Calculated properties

1. CoGaGe (space group F-43m): LDA atomic volume 14.1 Å3/atom
2. hexagonal V-Ir-Ni compound VIrNi (space group #194): SevenNet-0 (machine-learned potential) lowest optical phonon frequency at Γ (imaginary shown as negative) 50.36 cm⁻¹
3. orthorhombic indium gallium aluminum arsenide InGa<sub>2</sub>AlAs<sub>4</sub> (space group #38), -3% uniaxial strain along [100]: HSE06 cell parameter a 3.970 Å, cell parameter along the b axis 8.191 Å, unit-cell edge length c 11.75 Å, crystal density 5.051 g/cm3, mean NN distance 2.469 Å, shortest Ga–X distance (X in the first shell) 2.442 Å
4. rhombohedral hafnium boride Hf<sub>2</sub>B (space group #160): r²SCAN calculated band gap 0.00 eV
5. tetragonal AgAlSiS<sub>4</sub> (space group #82), +1% biaxial strain in the (001) plane: r²SCAN+D4 lowest optical phonon frequency at Γ (imaginary shown as negative) 65.03 cm⁻¹, average ε<sub>∞</sub> 4.983, static refractive index n(0) averaged over directions 2.232, n<sub>e</sub> − n<sub>o</sub> -0.027
6. tetragonal lutetium scandium indium nitride LuSc<sub>2</sub>InN<sub>4</sub> (space group #139): PET-OMAD-S (machine-learned potential) atomic volume 11.9 Å3/atom
7. orthorhombic Sc-Mg-Al compound ScMgAl (space group #74): HSE06 bulk modulus B<sub>0</sub> 68 GPa
8. hexagonal Ru-Rh compound RuRh (space group #187): r²SCAN DOS near E<sub>F</sub> (about ±0.2 eV) 1.073 states/eV per atom, Fermi-surface average of v<sub>F</sub> 4.727 10⁵ m/s, Voigt–Reuss–Hill shear modulus 148.9 GPa, VRH Young's modulus 385.6 GPa, second-order elastic constant C<sub>11</sub> 541.9 GPa, second-order elastic constant C<sub>12</sub> 191.4 GPa
9. ScPd2Ga (space group P4/mmm): PBEsol (remark: without LO-TO splitting) maximum zone-center phonon frequency (no LO-TO splitting) 267 cm⁻¹
10. rhombohedral lithium magnesium zinc nitride Li<sub>2</sub>MgZnN<sub>2</sub> (space group #160): PET-MAD-S 1.6+D3(BJ) (machine-learned potential) ΔE<sub>f</sub> -0.69 eV per atom
11. rhombohedral InAlPSb (space group #160), -1.2% biaxial strain in the (0001) plane: r²SCAN (0001) out-of-plane strain 0.615 %
12. monoclinic barium lanthanum tantalum oxide Ba<sub>2</sub>LaTaO<sub>6</sub> (space group #12): SevenNet-0 (machine-learned potential) atomic volume 16.6 Å3/atom